Simulation summary

With hybrid DFT (HSE06), we obtain for Rb3SbSe3 (P213) a theoretical smallest direct gap of 3.17 eV and a theoretical Eg (with SOC) of 3.04 eV. With DFT (r2SCAN), we obtain for a neutral C vacancy in V8GaC4 (P63/mmc) a M_tot(with vacancy) − M_tot(pristine) of 0.00 μB. Calculations on the (010) face of orthorhombic Ca₃VN₃ (Cmcm) with G0W0@r2SCAN, with the vacuum from r2SCAN yield a depth of the G0W0 conduction band minimum below the vacuum level at the most stable surface of 1.01 eV and an IP (G0W0, most stable surface) of 2.68 eV. Calculations on KAg16Cu7P8S32 (I-4) with r2SCANh yield a theoretical Eg (with SOC) of 2.13 eV, a crystallographic density Dx of 4.41 g/cm^3 and a ΔE vs. competing phases of 37 meV per atom.